Computed values

interstitial H in amorphous In-Sn-Zn oxide (In:Sn:Zn = 3:1:2) by HSE06 (relaxed in HSE06) (remark: a learned potential made the glass; not checked against measurements; some of its traps are shallow in r2SCAN, and may ionise in a larger cell) => standard deviation over sites of the energy as a hydroxyl beside two trapped electrons less that as a hydride (charge -1) 0.38 eV
a-Ga-Sn-Zn-O (Ga:Sn:Zn = 1:2:4) containing an H_i defect by r2SCAN meta-GGA (remark: a learned potential made the glass; not checked against measurements) => standard deviation over sites of the energy as a hydroxyl beside two trapped electrons less that as a hydride (charge -1) 0.41 eV